{"formula": "TiPdSi2 (010) surface", "sg": "Pmn2_1, No. 31", "case": "5.7 Å slab", "xc": "PBEsol", "work function [eV]": 4.63}
{"formula": "NbWTe4", "sg": "Cm, No. 8", "case": "atomically thin sheet, 2 layers thick", "xc": "rev-vdW-DF2", "work function [eV]": 5.06}
{"formula": "CaPd2Si2 (100) surface", "sg": "I4/mmm, No. 139", "case": "6.2 Å slab", "xc": "r2SCAN", "work function [eV]": 3.94}
{"formula": "Ta2WS6", "sg": "Cm", "case": "sheet, 2 layers", "xc": "PBEsol", "work function [eV]": 6.01}
{"formula": "Ni2GaSb (100) surface", "sg": "Pmn2_1, No. 31", "case": "7.3 Å slab", "xc": "PBEsol", "work function [eV]": 4.58}
{"formula": "Li3Ga2 (0001) surface", "sg": "R-3m, No. 166", "case": "9.2 Å slab", "xc": "MS2", "work function [eV]": 4.24}
{"formula": "η-AuSn4 (001) surface", "sg": "Ccce, No. 68", "case": "6.7 Å slab", "xc": "PBE", "work function [eV]": 3.98}
{"formula": "Cu6Zn (100) surface", "sg": "C2/m, No. 12", "case": "5.1 Å slab", "xc": "PBEsol+D3(BJ)", "work function [eV]": 4.43}
{"formula": "Mo3WSi8 (010) surface", "sg": "Immm, No. 71", "case": "3.9 Å slab", "xc": "PBE", "work function [eV]": 4.46}
{"formula": "CoCu (11-20) surface", "sg": "P-6m2, No. 187", "case": "7.5 Å slab", "xc": "optB86b-vdW", "work function [eV]": 4.60}
{"formula": "rutile WO2 (100) surface", "sg": "P4_2/mnm, No. 136", "case": "7.5 Å slab", "measured": "WO2 (P21/c): work function 4.95 eV", "xc": "revPBE", "work function [eV]": 5.77}
{"formula": "Ta4N5", "sg": "I4/m", "case": "(001) surface, 4.3 Å film", "xc": "r2SCAN", "work function [eV]": 2.85}
{"formula": "HfZrC2", "sg": "P4/mmm", "case": "(110) surface, 7.0 Å film", "xc": "PBEsol", "work function [eV]": 3.89}
{"formula": "hcp Pd (0001) surface", "case": "6.8 Å slab", "measured": "Pd (Fm-3m): work function 4.98 eV (average value)", "xc": "optB86b-vdW", "work function [eV]": 5.57}
{"formula": "YPbPS", "case": "(110)-oriented film, thickness t ≈ 12 Å (ordered-cell indices)", "xc": "revPBE", "remark": "doubtful", "work function [eV]": 3.19}
{"formula": "YCI", "case": "nitrogen at the carbon position in a sheet, 25% N doping", "xc": "r2SCAN", "remark": "doubtful", "work function [eV]": 4.19}
{"formula": "ScAlSTe2", "case": "atomically thin sheet", "xc": "PBE", "work function [eV]": 4.89}
{"formula": "LiGa3 (111) surface", "sg": "Pm-3m, No. 221", "case": "4.6 Å slab", "xc": "vdW-DF-cx", "work function [eV]": 3.89}
{"formula": "Ru2PtNi", "sg": "C2/m", "case": "(010) surface, 5.4 Å film", "xc": "r2SCAN+rVV10", "work function [eV]": 4.86}
{"formula": "WMoGeSi3 (010) surface", "sg": "Amm2, No. 38", "case": "4.6 Å slab", "xc": "RPBE", "work function [eV]": 4.17}
{"formula": "TaSn3Se8", "sg": "P2/m, No. 10", "case": "atomically thin sheet, 2 layers thick", "xc": "PBE+D3(BJ)", "work function [eV]": 5.26}
{"formula": "ZnAsS (010) surface", "sg": "Pnma, No. 62", "case": "5.5 Å slab", "xc": "r2SCAN", "work function [eV]": 5.01}
{"formula": "TaWMo (11-20) surface", "sg": "P3m1, No. 156", "case": "6.8 Å slab", "xc": "PBEsol", "work function [eV]": 4.80}
{"formula": "Fe2NiNO (110) surface", "sg": "I4mm, No. 107", "case": "5.9 Å slab", "xc": "LDA", "work function [eV]": 4.58}